Computed values

compound & space group & method & wavenumber ν̃ of the most intense IR line [cm-1] & infrared intensity I_IR of the strongest IR-active phonon [km/mol] & ΣI_IR [km/mol] & highest infrared-active longitudinal optical mode frequency [cm-1] \\
\hline
MnHf(SO4)3 & R3c & r2SCAN+U and HSE06 & 965 & 3008 & 16101 & 1316 \\
MgNiF6 & R-3 & r2SCAN+U & 643 & 784 & 2157 & 715 \\